Simulation summary

Ga3Al2P4As (Imm2)
functional: SevenNet-l3i5 (machine-learned potential)
remark: without LO-TO splitting
top zone-centre optical mode: 399 cm⁻¹

alpha-gallium sesquioxide (R-3c)
functional: PBEsol+D3
calculated lowest direct bandgap: 2.956 eV
observed: smallest direct gap 5.3 eV (α (corundum))

SnSiO4(100) surface (Pmn21), 5.9-Å-thick slab
functional: r²SCAN
average nearest-neighbor distance ⟨dNN⟩: 1.760 Å
slab thickness between the outermost nuclei: 5.968 Å
shortest nearest-neighbor distance: 1.630 Å

K10Au2AsP3 (P3m1)
functional: HSE06+D3(BJ)
remark: doubtful: it includes the strain energy of another functional's geometry
formation energy referenced to the P63/mmc phases of K5AuAs2 and K5AuP2: 0.013 meV per atom

PbZr3O8 (Cmmm)
functional: SevenNet-0+D3(BJ) (machine-learned potential)
Voigt–Reuss–Hill shear modulus: 69.25 GPa
E_VRH: 183.9 GPa
maximum phonon frequency at Γ (simulation cell): 717.6 cm⁻¹

B1 caesium chloride(110) surface, 7.3-Å-thick slab
functional: PET-MAD-S 1.6 (machine-learned potential)
surface energy per unit area: 0.24 J/m²

B2 NiMn(110) surface (Pm-3m), 10.3-Å-thick slab
functional: PBEsol
remark: doubtful: it includes the strain energy of another functional's geometry
surface energy per unit area: 2.03 J/m²

InCrO2Cl2 (Pmm2)
functional: rev-vdW-DF2
largest local spin magnetic moment μ_spin: 2.842 μB

In3GaAlSb5 (Pm)
functional: PET-OMAD-S (machine-learned potential)
formation enthalpy: -0.08 eV per atom

RuNi (R-3m)
functional: PBEsol
N(E) within ~0.4 eV of EF: 1.397 states/eV per atom

Hg3Zn3STe5 (P3m1), Cu-on-Zn substitution (site 2 of 3), 16.7% Cu-doped
functional: r²SCAN
lattice parameter along the a axis: 4.371 Å
lattice parameter c: 21.77 Å
mean distance between the dopant and its 4 nearest neighbours: 2.607 Å
ΔV_atom/V_atom: -1.318 %

V2CoNiGe2 (P-4m2)
functional: BLYP
largest local spin magnetic moment μ_spin: 0.531 μB